Formula, Symmetry, Method, Result
Ca₂GaRhO₆, "P2₁/c, #14", r2SCAN, fractional change in magnetic moment per fractional change in volume 0.06; B 177 GPa
BaAg₂Au₄, "I4/mmm, #139", r2SCAN, N(EF) 0.35 per eV per atom
Cu₂CoF₈, "P-1, #2", r2SCAN+U+rVV10, average electron effective mass 32.00 m₀
Mg8Ag2Sn, C2/m, r2SCAN, CIELAB lightness L* 91; colour parameter a* 1; b* coordinate in CIELAB colour space -1; chroma C* 1